crystal	symmetry	functional	formation energy [eV per atom]
Bi2SiTe5	C2/m	r2SCAN+rVV10	-0.16
LaGaO2	P21	r²SCAN	-2.70
HgNiO2	R-3m	r2SCAN+U	-0.84
TmB13C	Ima2	r²SCAN	-0.30